| compound | symmetry | lab value | functional | enthalpy of formation [eV atom⁻¹] |
|---|---|---|---|---|
| wurtzite gallium(III) arsenide | P6_3mc | GaAs (F-43m): formation enthalpy -17 kcal/mol (298 K) | LDA | -0.31 |
| BaHfS3 | P3m1 | - | GGA-PBEsol | -1.63 |